We ran r²SCAN on BaMg4Sn2 in P42/mnm and found that its ε1 at 633 nm is 1.3 and its imaginary part of the relative permittivity at 633 nm is 26.
When ScMnB4 in P6/mmm is calculated with r²SCAN, the ε1 at 633 nm is 2.7 and the imaginary part of the relative permittivity at 633 nm is 16.
When Co3Al3Si in R-3m is calculated with r²SCAN, the ε1 at 633 nm is -3.5 and the imaginary part of the relative permittivity at 633 nm is 12.
We ran r²SCAN on Sr2Cu3AlGe4 in P-4m2 and found that its ε1 at 633 nm is 4.4 and its imaginary part of the relative permittivity at 633 nm is 10.
When La3Se2S in P-3m1 is calculated with r²SCAN+rVV10, the ε1 at 633 nm is -2.1 and the imaginary part of the relative permittivity at 633 nm is 2.3.
We ran r²SCAN on Ta6NiAu in Pm-3 and found that its ε1 at 633 nm is -0.68 and its imaginary part of the relative permittivity at 633 nm is 34.
When TiFeSi2 in Pbam is calculated with r²SCAN, the ε1 at 633 nm is 6.5 and the imaginary part of the relative permittivity at 633 nm is 20.
We ran r²SCAN+rVV10 on Pd3VTe4 in P-43m and found that its ε1 at 633 nm is 0.86 and its imaginary part of the relative permittivity at 633 nm is 8.1.